DFT results

1. pyrite-type SnO2 (Pa-3), +2% biaxial strain in the (111) plane, other dimensions held: PBE0@PBE calculated band gap 1.6 eV; vs expt.: unstrained SnO2 (phase not stated): band gap 3.6 eV (bulk, approximate)